Simulation summary

Calculations on Ga2SbI (P-6m2) with DFT-LDA yield an E_f of -0.1 eV/atom.

With GGA-PBE, we obtain for ilmenite MgTiO3 a calculated E_gap of 3.5 eV. Experiment gives it a band gap of 3.7 eV (298 K).

With MACE-MPA-0+D3(BJ) (machine-learned potential), we obtain for InAgP2O6 (C2) an atomic volume of 14 Å^3/atom.

With PET-OMat-S (machine-learned potential), we obtain for InGaAsSb (R3m) an atomic volume of 30 Å^3/atom.